First-principles data

Q: What does ωB97M-V//ωB97X-D3(BJ) give for gaseous SnMeF (name: fluoro(methyl)tin)?
A: The Sn 5p component of the MO emptied upon vertical ionization is 33 %, the C 2p component of the MO emptied upon vertical ionization is 31 %, the Sn 5s component of the MO emptied upon vertical ionization is 21 %, the F 2p component of the MO emptied upon vertical ionization is 6 % and the rms radius of the orbital vacated by ionization without geometry relaxation is 1.9 angstrom.

Task: estimate the ωB97M-V//ωB97X-D3(BJ) result for gaseous SnH(NH2) (name: amidohydridotin).
Answer: Sn 5p component of the MO emptied upon vertical ionization 47 %, Sn 5s component of the MO emptied upon vertical ionization 25 %, H 1s component of the MO emptied upon vertical ionization 22 % and rms radius of the orbital vacated by ionization without geometry relaxation 1.8 angstrom

Q: What does ωB97M-V//ωB97X-D3(BJ) give for gaseous Sn(vinyl)3 (name: trivinyltin)?
A: The Sn 5p component of the MO emptied upon vertical ionization is 57 %, the C 2p component of the MO emptied upon vertical ionization is 22 %, the Sn 5s component of the MO emptied upon vertical ionization is 13 % and the rms radius of the orbital vacated by ionization without geometry relaxation is 2.1 angstrom.

Task: estimate the ωB97M-V//ωB97X-D3(BJ) result for gaseous SnH2F (name: fluorodihydridotin).
Answer: Sn 5p component of the MO emptied upon vertical ionization 56 %, Sn 5s component of the MO emptied upon vertical ionization 17 %, H 1s component of the MO emptied upon vertical ionization 16 %, F 2p component of the MO emptied upon vertical ionization 7 %, weight of the vertical-ionisation hole orbital outside the span of the occupied free-atom shells 5 % and rms radius of the orbital vacated by ionization without geometry relaxation 1.7 angstrom